Calculations on Sc5Hf5Ge6 (space group Amm2, orthorhombic) with r²SCAN yield a bulk modulus of 115 GPa.
Calculations on Ba4PdTaO8 (space group Cmmm, orthorhombic) with HSE06 yield a theoretical least direct gap of 2.56 eV.
Calculations on a C16 Zr2Ni(111) slab (NSP calculation) with r²SCAN yield a work function of 3.66 eV.
With r²SCAN, we obtain for Y5Al3 (space group P63/mcm) (remark: the magnetic order is undecided) a largest atomic moment of 0.11 μB, a magnetisation of 0.02 T, a size of the spin polarisation at Fermi level of 11 % and a lead of parallel spins over the best other order of 4 meV per magnetic atom.